| formula | space group | theory | remark | result | lab value |
|---|---|---|---|---|---|
| hexagonal Y3NiAlS7 | P6_3 | r2SCAN | - | band gap pressure coefficient -25.7 meV/GPa; calculated band gap volume deformation potential 1.74 eV; calculated change in the smallest direct energy gap per unit volumetric strain 1.37 eV; slope of ln(magnetic moment) vs. ln(volume) 0.11; bulk modulus 67.4 GPa | - |
| monoclinic K3TiCl6 | P2_1/c | r²SCAN+U+rVV10 | - | band gap pressure coefficient 21.1 meV/GPa; calculated band gap volume deformation potential -0.47 eV; calculated change in the smallest direct energy gap per unit volumetric strain -0.54 eV; slope of ln(magnetic moment) vs. ln(volume) 0.11; bulk modulus 22.3 GPa | - |
| 6H-RbMgCl3 | P6_3/mmc | r²SCAN+rVV10 | - | band gap pressure coefficient 170 meV/GPa; calculated band gap volume deformation potential -5.46 eV; calculated change in the smallest direct energy gap per unit volumetric strain -5.46 eV; bulk modulus 32.2 GPa | - |
| Sr2V2O7 | C2/m | r2SCAN | - | band gap pressure coefficient 11.9 meV/GPa; calculated band gap volume deformation potential -0.72 eV; bulk modulus 60.9 GPa | - |
| triclinic Nd6Si4S17 | P-1 | r2SCAN | 4f levels left out | band gap pressure coefficient -8.7 meV/GPa; calculated band gap volume deformation potential 0.45 eV; calculated change in the smallest direct energy gap per unit volumetric strain 0.20 eV; bulk modulus 51.4 GPa | - |
| orthorhombic BaAg2SiO4 | I222 | r2SCAN | - | band gap pressure coefficient 12.0 meV/GPa; calculated band gap volume deformation potential -1.08 eV; calculated change in the smallest direct energy gap per unit volumetric strain -0.63 eV; bulk modulus 90.1 GPa | - |
| cubic Pt(SeO3)2 | Pa-3 | r2SCAN | - | band gap pressure coefficient 38.9 meV/GPa; calculated band gap volume deformation potential -2.55 eV; calculated change in the smallest direct energy gap per unit volumetric strain -2.55 eV; bulk modulus 65.6 GPa | - |
| GdCrTeO6 | P-31c | r²SCAN+U | - | band gap pressure coefficient 19.5 meV/GPa; calculated band gap volume deformation potential -3.01 eV; slope of ln(magnetic moment) vs. ln(volume) 0.06; bulk modulus 154 GPa | - |
| nesquehonite (MgCO3·3H2O) | - | r²SCAN+rVV10 | - | band gap pressure coefficient 138 meV/GPa; calculated band gap volume deformation potential -5.40 eV; calculated change in the smallest direct energy gap per unit volumetric strain -5.39 eV; bulk modulus 39.2 GPa | - |
| monoclinic KFe2(HSeO3)(SeO3)3 | P2 | r²SCAN+U | - | band gap pressure coefficient 32.1 meV/GPa; calculated band gap volume deformation potential -1.38 eV; calculated change in the smallest direct energy gap per unit volumetric strain -1.38 eV; slope of ln(magnetic moment) vs. ln(volume) -0.01; bulk modulus 42.9 GPa | - |
| monoclinic Mn3NbO8 | Cc | r²SCAN+U | - | band gap pressure coefficient -17.6 meV/GPa; calculated band gap volume deformation potential 2.24 eV; calculated change in the smallest direct energy gap per unit volumetric strain 2.14 eV; slope of ln(magnetic moment) vs. ln(volume) 0.39; bulk modulus 127 GPa | - |
| orthorhombic BaHo2O4 | Pnma | r2SCAN | 4f levels left out | band gap pressure coefficient 3.1 meV/GPa; calculated band gap volume deformation potential -0.40 eV; calculated change in the smallest direct energy gap per unit volumetric strain -0.40 eV; bulk modulus 129 GPa | - |
| orthorhombic SrY2GeN4 | Cmcm | r2SCAN | - | band gap pressure coefficient 0.5 meV/GPa; calculated band gap volume deformation potential -0.07 eV; calculated change in the smallest direct energy gap per unit volumetric strain 0.53 eV; bulk modulus 136 GPa | - |
| Rb2SnIBr5 | I4mm | r²SCAN+rVV10 | - | band gap pressure coefficient -158 meV/GPa; calculated band gap volume deformation potential 2.52 eV; calculated change in the smallest direct energy gap per unit volumetric strain 2.52 eV; bulk modulus 15.9 GPa | - |
| trigonal TlYGeCl6 | P312 | r²SCAN+rVV10 | - | band gap pressure coefficient -70.5 meV/GPa; calculated band gap volume deformation potential 1.17 eV; calculated change in the smallest direct energy gap per unit volumetric strain 1.01 eV; bulk modulus 16.5 GPa | - |
| monoclinic InCrF4 | C2/c | r²SCAN+U | - | band gap pressure coefficient -162 meV/GPa; calculated band gap volume deformation potential 6.33 eV; calculated change in the smallest direct energy gap per unit volumetric strain 6.33 eV; slope of ln(magnetic moment) vs. ln(volume) 0.00; bulk modulus 39.0 GPa | - |
| Ca2HfS4 | Cmmm | r2SCAN | - | band gap pressure coefficient -35.4 meV/GPa; calculated band gap volume deformation potential 1.71 eV; calculated change in the smallest direct energy gap per unit volumetric strain 1.71 eV; bulk modulus 48.2 GPa | - |
| hexagonal Ca4Mg3H14 | P-62m | r2SCAN | - | band gap pressure coefficient -14.8 meV/GPa; calculated band gap volume deformation potential 0.74 eV; calculated change in the smallest direct energy gap per unit volumetric strain -0.92 eV; bulk modulus 50.1 GPa | - |
| Gd2S3-type Y2O3 | Pnma | r2SCAN | - | band gap pressure coefficient -14.4 meV/GPa; calculated band gap volume deformation potential 2.20 eV; calculated change in the smallest direct energy gap per unit volumetric strain 2.20 eV; bulk modulus 153 GPa | Y2O3 (Ia-3): bulk modulus = 143 GPa |
| Cu17Mg7O24 | Pmm2 | r2SCAN | - | band gap pressure coefficient -14.5 meV/GPa; calculated band gap volume deformation potential 1.45 eV; slope of ln(magnetic moment) vs. ln(volume) 0.08; bulk modulus 99.7 GPa | - |
| monoclinic Na2Zn3F8 | C2/m | r2SCAN | - | band gap pressure coefficient 30.3 meV/GPa; calculated band gap volume deformation potential -1.67 eV; calculated change in the smallest direct energy gap per unit volumetric strain -1.86 eV; bulk modulus 55.0 GPa | - |
| monoclinic In6S7 | P2_1/m | r2SCAN | - | band gap pressure coefficient -114 meV/GPa; calculated band gap volume deformation potential 4.99 eV; calculated change in the smallest direct energy gap per unit volumetric strain 4.99 eV; bulk modulus 43.6 GPa | - |
| tetragonal CaPdF4 | I4/mcm | r2SCAN | - | band gap pressure coefficient 4.4 meV/GPa; calculated band gap volume deformation potential -0.37 eV; calculated change in the smallest direct energy gap per unit volumetric strain -0.37 eV; bulk modulus 84.9 GPa | - |
| cubic NiAlCr4S8 | F-43m | r2SCAN | - | band gap pressure coefficient -6.9 meV/GPa; calculated band gap volume deformation potential 0.65 eV; calculated change in the smallest direct energy gap per unit volumetric strain 1.50 eV; slope of ln(magnetic moment) vs. ln(volume) 0.57; bulk modulus 94.4 GPa | - |